Computed values

- 2H-MoS2, Pd-on-Mo substitution: G₀W₀@r2SCAN + r2SCAN+rVV10 relaxation energies (remark: less sure for a partly filled d or f shell; a doubtful quasiparticle; not converged with the cell's size; not checked against measurements) transition level ε(+1/0) measured from the VBM 0.05 eV
- interstitially incorporated Ir in amorphous HfSiO4, ensemble mean over amorphous models, lowest-energy site in each: DD-PBE0 on r2SCAN geometries (remark: not checked against measurements; a learned potential made the glass) transition level ε(+3/+2) measured from the VBM 2.78 eV, transition level ε(+2/+1) measured from the VBM 3.56 eV, transition level ε(+1/0) measured from the VBM 4.34 eV, transition level ε(0/-1) measured from the VBM 4.50 eV
- baddeleyite (ZrO2), Ti interstitial defect: G₀W₀@r2SCAN + r2SCAN relaxation energies (remark: a lower state may be missing; less sure for a partly filled d or f shell; an unsure finite-size correction; the host's gap may be too narrow; not converged with the cell's size; not checked against measurements) transition level ε(+4/+3) measured from the VBM 2.54 eV
- InP, Cr-on-In substitution: DD-RSH-CAM (remark: may be too deep; less sure for a partly filled d or f shell; this method missed its lab check) transition level ε(0/-1) measured from the VBM 0.58 eV, transition level ε(0/-1) measured down from the CBM 0.87 eV [experimental value: InP (F-43m): defect level above the valence band 0.96 eV (for Cr, acceptor), defect level below the conduction band 0.39 eV (for Cr, acceptor, isolated substitutional, temperature-dependent resistivity and Hall)]
- V_Se–W_Se vacancy–substitution complex, coplanar, in isolated monolayer 2H-WSe2: r2SCAN+rVV10+SOC (remark: such values missed their lab check) transition level ε(0/-1) measured from the VBM 1.17 eV, transition level ε(0/-1) measured down from the CBM 0.24 eV, absolute (0/-1) transition level (vacuum level = 0) -3.92 eV
- diamond (C), La substitutional: DD-RSH-CAM (remark: not converged with the cell's size; less sure for a partly filled d or f shell; this method missed its lab check) transition level ε(+1/0) measured from the VBM 2.28 eV, transition level ε(+1/0) measured down from the CBM 3.27 eV, transition level ε(0/-1) measured from the VBM 2.91 eV, transition level ε(0/-1) measured down from the CBM 2.64 eV
- interstitial Mo atom in amorphous hydrogenated silicon nitride, a-SiN:H, containing 20 at.% H, ensemble mean over amorphous models, lowest-energy site in each: HSE06 on r2SCAN geometries (remark: not checked against measurements; the glass is a bond-switching model; the guest binds to a flaw of the glass in some cells; charge or spin leaves the guest in some cells; inside a band) transition level ε(+4/+3) measured from the VBM -0.03 eV
- zinc-blende BN, C–vacancy defect pair (C_B–V_B), most stable geometry for each charge state: r²SCAN (remark: not checked against measurements) transition level ε(0/-1) measured from the VBM 1.75 eV, d(ET − EV)/dp, 0/-1 level 3 meV/GPa, ∂(E_CBM − ε(0/-1))/∂P 0 meV/GPa
- alpha-Al2O3 (R-3c), P on O's site: HSE06 (remark: the host's gap may be too narrow; not checked against measurements) transition level ε(+5/+4) measured from the VBM 2.23 eV, transition level ε(+5/+4) measured down from the CBM 5.88 eV, transition level ε(+4/+3) measured from the VBM 2.93 eV, transition level ε(+4/+3) measured down from the CBM 5.18 eV, transition level ε(+3/+1) measured from the VBM 3.53 eV, transition level ε(+3/+1) measured down from the CBM 4.58 eV
- ScAl7N8 (Cm), Sn on Sc's site, an ordered alloy: DD-RSH-CAM (remark: this method missed its lab check) transition level ε(+1/-1) measured from the VBM 5.27 eV, transition level ε(+1/-1) measured down from the CBM 0.75 eV
- alpha-quartz SiO2 (P3221), Cr on Si's site, net spin 3 μB at charge -1 and 4 μB at charge -2, in a metastable form at charge -2: r²SCAN (remark: one charge would lose its carrier to a band; this method missed its lab check) transition level ε(-1/-2) measured from the VBM 6.65 eV, transition level ε(-1/-2) measured down from the CBM -0.04 eV
- Re on Mo's site in free-standing monolayer 2H-MoTe2: r2SCAN+rVV10 (remark: such values missed their lab check) transition level ε(+1/0) measured from the VBM 0.67 eV, transition level ε(+1/0) measured down from the CBM 0.50 eV, absolute (+1/0) transition level (vacuum level = 0) -4.41 eV, transition level ε(0/-1) measured from the VBM 1.27 eV, transition level ε(0/-1) measured down from the CBM -0.09 eV, absolute (0/-1) transition level (vacuum level = 0) -3.81 eV
- AlN, Si–N defect pair (Si_Al–N_i), most stable geometry for each charge state: r²SCAN (remark: not checked against measurements) transition level ε(+1/0) measured from the VBM 1.19 eV, d(ET − EV)/dp, +1/0 level -3 meV/GPa, ∂(E_CBM − ε(+1/0))/∂P 45 meV/GPa
- Ti_ad on free-standing ML GaSe: r2SCAN+rVV10+SOC (remark: such values missed their lab check) transition level ε(+2/+1) measured from the VBM 0.07 eV, transition level ε(+2/+1) measured down from the CBM 2.50 eV, absolute (+2/+1) transition level (vacuum level = 0) -5.99 eV
- wurtzite GaN (P63mc), Ir on Ga's site, net spin 0 μB at charge +2 and 1 μB at charge +1: DD-r2SCAN transition level ε(+2/+1) measured from the VBM 1.53 eV, transition level ε(+2/+1) measured down from the CBM 2.16 eV
- Au on Mo's site in free-standing monolayer 2H-MoSe2: rev-vdW-DF2 (remark: such values missed their lab check) transition level ε(+2/+1) measured from the VBM -0.60 eV, transition level ε(+2/+1) measured down from the CBM 2.09 eV, absolute (+2/+1) transition level (vacuum level = 0) -6.13 eV, transition level ε(+1/0) measured from the VBM 0.30 eV, transition level ε(+1/0) measured down from the CBM 1.20 eV, absolute (+1/0) transition level (vacuum level = 0) -5.24 eV